Task: estimate the r²SCAN result for Zr6C4As in Cmcm.
Answer: ρλ product along the least favorable axis 97.5 ×10⁻¹⁶ Ω m²

Task: estimate the r²SCAN result for CaHfTaIr$_2$ in I$\bar{4}$m2.
Answer: ρλ product along the least favorable axis 19.0 ×10⁻¹⁶ Ω m²

Q: What does r²SCAN give for Ta$_6$NbRu$_5$ in Immm?
A: The ρλ product along the least favorable axis is 19.4 ×10⁻¹⁶ Ω m².

Q: What does r²SCAN give for LaY$_2$P$_3$ in Immm?
A: The ρλ product along the least favorable axis is 197 ×10⁻¹⁶ Ω m².

Q: What does r2SCAN+U give for Cu$_4$MgGa$_2$Al$_2$O$_4$(AsO$_4$)$_4$ in P1?
A: The ρλ product along the least favorable axis is 659 ×10⁻¹⁶ Ω m² and the transport spin polarization is -100 %.

Q: What does r²SCAN give for Sr$_2$Pt$_4$CuP$_3$ in P$\bar{4}$m2?
A: The ρλ product along the least favorable axis is 31.9 ×10⁻¹⁶ Ω m².

Q: What does r²SCAN give for Sc$_3$Rh$_2$In$_4$ in P$\bar{6}$?
A: The ρλ product along the least favorable axis is 50.8 ×10⁻¹⁶ Ω m².

Task: estimate the r²SCAN result for MnRhIr4 in C2/m.
Answer: ρλ product along the least favorable axis 14.8 ×10⁻¹⁶ Ω m²

Q: What does r²SCAN give for W$_2$Ni$_8$Pt in C2/m?
A: The ρλ product along the least favorable axis is 28.7 ×10⁻¹⁶ Ω m².

Q: What does r²SCAN give for MgTiRhZn in P4mm?
A: The ρλ product along the least favorable axis is 18.8 ×10⁻¹⁶ Ω m².

Q: What does r²SCAN give for Sc$_3$S$_4$ in I4/mmm?
A: The ρλ product along the least favorable axis is 28.0 ×10⁻¹⁶ Ω m².

Task: estimate the r²SCAN result for La$_3$Ni$_2$In$_3$ in P$\bar{6}$2m.
Answer: ρλ product along the least favorable axis 26.4 ×10⁻¹⁶ Ω m²